First-principles data

DFT-r2SCAN run on Lu3Bi on a-Al2O3 (remark: a learned potential made the glass; this method failed a lab check: effective work function on HfO₂) finished: effective work function = 3.29 eV